| Crystal | Space group | Theory | Result |
|---|---|---|---|
| monoclinic C6H16Cl4N4Pt | P21/c, No. 14 | r2SCAN+rVV10 | electron effective mass m_e* along the b direction 9.0 m_e; effective electron mass at 14° to the c direction 9.9 m_e; effective electron mass at 14° to the a* axis 28 m_e |
| rhombohedral Sr3Au8Bi | R3m, No. 160 | r²SCAN | average Bader volume of Sr 18.2 Å3; average Bader volume of Au 23.4 Å3; average Bader volume of Bi 29.4 Å3 |
| monoclinic Sc2Fe2Si2C | C2/m, No. 12 | r²SCAN | ⟨q_Bader⟩(Sc) 1.63 e; ⟨q_Bader⟩(Fe) -0.38 e; ⟨q_Bader⟩(Si) -0.55 e; ⟨q_Bader⟩(C) -1.42 e |
| monoclinic ordered Zr0.5Ti0.5Au3 | C2/m, No. 12 | r²SCAN | V_zz(Zr) 4.43 ×10²¹ V/m²; η_Q(Zr) 0.19; Zr quadrupolar coupling magnitude 18.9 MHz; maximum zirconium nuclear quadrupole resonance (NQR) frequency 5.62 MHz; V_zz(Ti) 3.86 ×10²¹ V/m²; η_Q(Ti) 0.16 |